DFT results

L12 CuAu3 (100) on top of tetragonal BaTiO3 (100) by r²SCAN+rVV10 → shortest distance across 2.07 Å, interface dipole 0.687 eV